DFT results

At the Boltzmann equation in PET-MAD (on a structure that the potential relaxed and DFT didn't) level, magnesium titanium oxide (MgTiO$_{2}$) [R3m, #160] (temperature: 300) shows a mean lattice thermal conductivity at 300 K by the Boltzmann equation in a learned potential of 29.80 W/(m K), a lattice thermal conductivity in its best direction at 300 K by the Boltzmann equation in a learned potential of 34.90 W/(m K), a lattice thermal conductivity in its worst direction at 300 K by the Boltzmann equation in a learned potential of 19.7 W/(m K), a ratio of the best direction's lattice thermal conductivity to the worst's at 300 K by the Boltzmann equation in a learned potential of 1.77, a mean lattice thermal conductivity with one isotope of each element at 300 K by the Boltzmann equation in a learned potential of 33.40 W/(m K) and a mean width of the phonons, as a share of their frequency, at 300 K by the Boltzmann equation in a learned potential of 0.5 %.